| compound | symmetry | system | theory | remark | result |
|---|---|---|---|---|---|
| Al2Ag2Se3Te | C2 | - | HSE06 | - | calculated largest gap near EF 2.194 eV; calculated gap between the highest occupied and lowest unoccupied levels 2.194 eV |
| W2Ti2C3 | C2/m | (001) surface, 10.3 Å thick film | HISS | - | WF 3.96 eV |
| Hf5S2Se6Te2 | P3m1 | neutral O in an interstitial position, calculated in a cell of 45 atoms | rVV10 | - | electronic DOS in a window of about ±0.4 eV centered on the Fermi energy 0.231 states/eV per atom |
| Ge3Sb2SeTe5 | Cm | neutral Ge-on-Te antisite (site 1 of 5), 33-atom cell, from the pure elements | rVV10 | - | energy of formation 0.91 eV |
| V6SiC3 | P21/m | neutral vanadium-site vacancy (site 3 of 6), 40-site supercell, all Δμ = 0 relative to the elemental phases | r²SCAN | - | energy of formation 2.28 eV |
| NiF4 | P-1 | - | HSE06 | - | calculated largest gap near EF 5.247 eV; calculated gap between the highest occupied and lowest unoccupied levels 5.247 eV; maximum atom-resolved spin moment 1.792 μB |
| Pb3PdNi2Lu3 | P-62m | - | LDA | doubtful: it includes the strain energy of another functional's geometry | formation enthalpy -0.49 eV atom⁻¹ |
| InCa4Sb | P4/mmm | - | MS-PBEl | - | electronic DOS in a window of about ±0.2 eV centered on the Fermi energy 0.327 states/eV per atom |